Computed values

Task: estimate the LDA + Kubo-Greenwood on PBEsol geometries result for randomly placed Al atoms on Ni sites in Ni2Al3 [P-3m1] (6.0 per 100 lattice sites, or 15% of the Ni sites, atoms at rest, averaged over directions) (remark: not checked against measurements).
Answer: residual resistivity 33.0 μΩ cm and residual resistivity per defect concentration 5.5 μΩ cm per % of sites

Q: What does PBEsol + Kubo-Greenwood give for randomly distributed substitutional Al on Ni sites in Al3Ni [Pnma] (6.2 per 100 lattice sites, or 25% of the Ni sites, atoms at rest, averaged over directions) (remark: not checked against measurements; many defects may have changed form on relaxing; a cell changed shape, which a film might not allow)?
A: The residual resistivity is 43.3 μΩ cm and the residual resistivity per defect concentration is 6.9 μΩ cm per % of sites.

Q: What does LDA + Kubo-Greenwood on PBEsol geometries give for randomly distributed substitutional Hf on Al sites in HfAl [Cmcm] (6.2 per 100 lattice sites, or 12% of the Al sites, atoms at rest, averaged over directions) (remark: not checked against measurements)?
A: The residual resistivity is 119 μΩ cm and the residual resistivity per defect concentration is 19 μΩ cm per % of sites.

Q: What does r2SCAN + Kubo-Greenwood on PBEsol geometries give for amorphous Mo65P35 (melt-quenched, atoms at rest) (remark: this method missed its lab check on glasses; a learned potential made the glass)?
A: The residual resistivity is 153 μΩ cm.

Q: What does PBEsol + Kubo-Greenwood give for randomly placed P atoms on Al sites in Al [Fm-3m] (12.0 per 100 lattice sites, atoms at rest, averaged over directions) (remark: not checked against measurements)?
A: The residual resistivity is 26.1 μΩ cm and the residual resistivity per defect concentration is 2.2 μΩ cm per % of sites.

Q: What does LDA + Kubo-Greenwood on PBEsol geometries give for amorphous AuAl (melt-quenched, atoms at rest) (remark: the same calculation in r2SCAN missed its lab check on glasses; a learned potential made the glass)?
A: The residual resistivity is 85.0 μΩ cm.

Q: What does LDA + Kubo-Greenwood on PBEsol geometries give for randomly distributed substitutional Mo on Si sites in molybdenum disilicide [I4/mmm] (5.8 per 100 lattice sites, or 9% of the Si sites, atoms at rest, averaged over directions) (remark: not checked against measurements; the true value may be far higher, owing to localization; the host has few or slow carriers, so it may be off severalfold; run without spin, though such a defect may be magnetic)?
A: The residual resistivity is 388 μΩ cm and the residual resistivity per defect concentration is 67 μΩ cm per % of sites.

Task: estimate the r2SCAN + Kubo-Greenwood on PBEsol geometries result for randomly distributed substitutional S on N sites in ditantalum nitride [P-3m1] (3.0 per 100 lattice sites, or 9% of the N sites, atoms at rest, averaged over directions) (remark: not checked against measurements; over 15% unsure, as the sampled cells differ).
Answer: residual resistivity 24.4 μΩ cm and residual resistivity per defect concentration 8.1 μΩ cm per % of sites

Task: estimate the PBEsol + Kubo-Greenwood result for randomly distributed substitutional P on Si sites in nickel disilicide [Fm-3m] (5.8 per 100 lattice sites, or 9% of the Si sites, atoms at rest, averaged over directions) (remark: not checked against measurements).
Answer: residual resistivity 28.1 μΩ cm and residual resistivity per defect concentration 4.8 μΩ cm per % of sites

Q: What does PBEsol + Kubo-Greenwood give for a random distribution of aluminum vacancies in Al3Ir [P63/mmc] (6.2 per 100 lattice sites, or 8% of the Al sites, atoms at rest, averaged over directions) (remark: not checked against measurements; over 15% unsure, as the sampled cells differ; the perfect host distorts too)?
A: The residual resistivity is 83.8 μΩ cm and the residual resistivity per defect concentration is 13 μΩ cm per % of sites.

Task: estimate the LDA + Kubo-Greenwood on PBEsol geometries result for a random distribution of zirconium vacancies in zirconium nitride [Fm-3m] (12.0 per 100 lattice sites, or 24% of the Zr sites, atoms at rest, averaged over directions) (remark: not checked against measurements; the cells have too few levels near the Fermi level for a sure extrapolation; the true value may be far higher, owing to localization; it may even be an insulator).
Answer: residual resistivity 1570 μΩ cm and residual resistivity per defect concentration 130 μΩ cm per % of sites

Task: estimate the LDA + Kubo-Greenwood on PBEsol geometries result for randomly distributed substitutional O on N sites in hafnium nitride [Fm-3m] (12.0 per 100 lattice sites, or 24% of the N sites, atoms at rest, averaged over directions) (remark: not checked against measurements).
Answer: residual resistivity 22.8 μΩ cm and residual resistivity per defect concentration 1.9 μΩ cm per % of sites

Q: What does PBEsol + Kubo-Greenwood give for chemical (antisite) disorder in Al2Sc [Fd-3m] (long-range order parameter 0.76, where 1 is ordered and 0 random, atoms at rest, averaged over directions) (remark: not checked against measurements)?
A: The residual resistivity is 124 μΩ cm.

Q: What does PBEsol + Kubo-Greenwood give for randomly distributed substitutional Al on Os sites in Os2Al3 [I4/mmm] (6.0 per 100 lattice sites, or 15% of the Os sites, atoms at rest, averaged over directions) (remark: not checked against measurements; spin-orbit coupling, which is left out, would probably raise it)?
A: The residual resistivity is 233 μΩ cm and the residual resistivity per defect concentration is 39 μΩ cm per % of sites.

Task: estimate the LDA + Kubo-Greenwood on PBEsol geometries result for amorphous Rh80B20 (a-Rh80B20) (melt-quenched, atoms at rest) (remark: the same calculation in r2SCAN missed its lab check on glasses; a learned potential made the glass).
Answer: residual resistivity 76.2 μΩ cm

Task: estimate the r2SCAN + Kubo-Greenwood on PBEsol geometries result for randomly distributed substitutional Si on Ru sites in ruthenium [P63/mmc] (3.1 per 100 lattice sites, atoms at rest, averaged over directions) (remark: not checked against measurements).
Answer: residual resistivity 22.8 μΩ cm and residual resistivity per defect concentration 7.3 μΩ cm per % of sites